Within HSE06 with independent particles, Bi2LuO4Br (space group P4/mmm) (wavelength: 589) is found to have an optical absorption coefficient at 589 nm (HSE06 bands) of 0 per μm and an independent-particle optical dielectric constant from the HSE06 band structure of 4.99.

Within HSE06 with independent particles, Ca5B3O9F (space group Cm) (wavelength: 589) is found to have an optical absorption coefficient at 589 nm (HSE06 bands) of 0 per μm, an independent-particle optical dielectric constant from the HSE06 band structure of 2.63 and an Abbe number from the HSE06 band structure of 66.3.